Computed values

- ZrRhP (F-43m): r²SCAN direction-averaged optical dielectric constant 14.73, zero-frequency electronic refractive index (directional average) 3.839, optical anisotropy Δn (n<sub>e</sub> − n<sub>o</sub>) 0.000
- Au<sub>3</sub>Ag<sub>2</sub> (C2/m), +1.2% biaxial strain in the (001) plane: r²SCAN mean atomic volume 17.5 Å^3/atom
- Mg<sub>3</sub>ZnO<sub>4</sub> (Imm2): r²SCAN mean atomic volume 11.0 Å^3/atom
- CsRbCa2AsSb (P4mm): LDA Hill-averaged shear modulus G<sub>H</sub> 11.04 GPa, polycrystalline Young's modulus (Hill) 28.46 GPa, elastic constant C<sub>11</sub> 45.57 GPa, elastic constant C<sub>12</sub> 6.90 GPa, elastic constant C<sub>13</sub> 15.14 GPa
- MoSe3 (P21/c): LDA density of states N(E) averaged over approximately E<sub>F</sub> ± 0.4 eV 0.442 states/eV per atom
- TaW<sub>2</sub>Nb (F-43m), on the lattice of TaW2Mo: LDA (remark: doubtful) average electron speed at the Fermi level 7.944 10⁵ m/s
- Hg2CdZnTe4 (I-4): LDA compression modulus 48 GPa
- Pt<sub>2</sub>Au<sub>3</sub> (R-3m), +2% biaxial strain in the (0001) plane, other dimensions held: optB86b-vdW calculated energy band gap 0.00 eV
- Ba<sub>3</sub>Sr<sub>2</sub>CaF<sub>6</sub> (C2/m): SevenNet-l3i5 (machine-learned potential) (remark: doubtful: it relaxed to a cell whose proportions differ from the given one's by over 8%) E<sub>f</sub> -2.89 eV atom⁻¹
- WV<sub>2</sub>TaC<sub>4</sub> (Pmm2): SOGGA E<sub>f</sub> -0.38 eV atom⁻¹
- La<sub>2</sub>AsSe (P4/mmm): AM05 softest optical mode frequency at q = 0 (negative if unstable) 77.77 1/cm
- CsAgSiF<sub>6</sub> (P312): r²SCAN calculated smallest direct gap 3.936 eV
- Ir<sub>2</sub>NiAgAl<sub>4</sub> (Cmmm): GGA-PBEsol (remark: without LO-TO splitting) highest-frequency Γ mode without LO–TO splitting 391 1/cm
- CuY<sub>3</sub>N (Pm-3m): HSEsol softest optical mode frequency at q = 0 (negative if unstable) 66.18 1/cm
- YRuIr (Imma), -1.5% biaxial strain in the (001) plane: LDA density of states N(E) averaged over approximately E<sub>F</sub> ± 0.2 eV 0.958 states/eV per atom
- MoNiAl2 (Fm-3m), +3% biaxial strain in the (001) plane, other dimensions held: r²SCAN calculated energy band gap 0.00 eV
- MoRhCu (Imm2): GGA-PBEsol VRH Poisson's ratio 0.312, polycrystalline P-wave velocity 6.109 km s⁻¹, transverse sound velocity v<sub>t</sub> of the polycrystalline aggregate 3.194 km s⁻¹, Debye temperature (elastic) 448.2 K
- Sr<sub>2</sub>HfPtO<sub>6</sub> (C2/m), -1.5% biaxial strain in the (001) plane: HSE calculated smallest direct gap 3.573 eV
- CsLiCdO<sub>2</sub> (P3m1): r²SCAN0+SOC calculated smallest direct gap 3.757 eV
- L11 AuCu: SCAN+rVV10 density of states N(E) averaged over approximately E<sub>F</sub> ± 0.2 eV 0.292 states/eV per atom, average electron speed at the Fermi level 11.34 10⁵ m/s
- Ga<sub>3</sub>N<sub>2</sub>As (P3m1), +2% biaxial strain in the (10-10) plane: PET-MAD-S 1.6 (machine-learned potential) mean atomic volume 14.9 Å^3/atom
- Al<sub>2</sub>SeSCl<sub>2</sub> (P-1): vdW-DF-cx (remark: doubtful) electron effective mass m* 0.49 m0
- LaPtP (P-6m2): GGA-PBEsol E<sub>f</sub> -1.42 eV atom⁻¹
- La2PtCu (Amm2): GGA-PBEsol (remark: without LO-TO splitting) highest-frequency Γ mode without LO–TO splitting 138 1/cm
- MgCdSi2Sb3P (P1): GGA-PBEsol E<sub>f</sub> -0.03 eV atom⁻¹
- FrKI<sub>2</sub> (R-3m), +1.5% biaxial strain in the (0001) plane: HSE06+BSE refractive index n at 589 nm with electron-hole interaction 1.937
- WTaNbMo<sub>3</sub> (Cmm2): vdW-DF3-opt2 E<sub>f</sub> -0.07 eV atom⁻¹
- ZrMnCoGe (F-43m): HSE calculated smallest direct gap 1.606 eV
- K3Cu3P2 (R-3m): HSE calculated smallest direct gap 2.086 eV
- BaGe<sub>2</sub> (barium digermanide) (R-3m), on the lattice of SrGe2: r²SCAN density of states N(E) averaged over approximately E<sub>F</sub> ± 0.2 eV 0.175 states/eV per atom, average electron speed at the Fermi level 4.006 10⁵ m/s, intraband plasma frequency ω<sub>p</sub> (E ∥ c) 1.718 eV, ρλ product along [001] 78.47 10⁻¹⁶ Ω m²
- C2H3AuClN (P21/m): r²SCAN+D3(BJ) (remark: doubtful) lattice constant a 3.951 Å
- HfZrSn2Se8 (I-4m2): GGA-PBEsol softest optical mode frequency at q = 0 (negative if unstable) -58.37 1/cm